Computed values

N dangling bond (backed by three Ga) with Se in place of the N near the interface of Al2O3 on GaN(0001), 1.3 Å inside GaN from interface 2, Al2O3/GaN on the (000-1) N face | HSE06 (remark: one site in one model; not checked against measurements) | passivation reaction energy (negative if exothermic) exchanging atoms with trigonal Se and N2 molecules (Fermi level at mid-gap of GaN) -1.07 eV